DFT results

Within HSE06, Ir6Zn3ZrAl2 in Immm (-0.75% biaxial strain in the (100) plane) is found to have a volume of 14.0 Å³ per atom.